We ran r²SCAN+rVV10 with HSE06 band edges on the V(As) defect in LiBaAs (#187) (in the growth limit that most favours this defect) (remark: further charges may be stable) and found that its defect formation energy of the +3 charge state for E_F at the valence band edge is -0.92 eV, its defect formation energy of the +2 charge state for E_F at the valence band edge is -0.95 eV, its defect formation energy of the +1 charge state for E_F at the valence band edge is -0.24 eV and its defect formation energy of the 0 charge state for E_F at the valence band edge is 0.97 eV.

When the F(Se) defect in BiAl2Se4 (#126) (in the growth limit that most favours this defect) is calculated with r²SCAN+rVV10 with HSE06 band edges (remark: further charges may be stable), the defect formation energy of the +1 charge state for E_F at the valence band edge is -0.09 eV, the defect formation energy of the 0 charge state for E_F at the valence band edge is 1.99 eV and the defect formation energy of the -1 charge state for E_F at the valence band edge is 3.91 eV.